First-principles data

ordered PbS$_{0.5}$Te$_{0.5}$ in R$\bar{3}$m (+1% biaxial strain parallel to (11$\bar{2}$0), zero out-of-plane strain) was studied in TPSS, where its computed direct band gap equals 0.597 eV.

Within DFT (r2SCAN), GeSi2O6 in C2 (+1% biaxial strain in the (001) plane) is found to have an electron effective mass m* of 0.52 mₑ.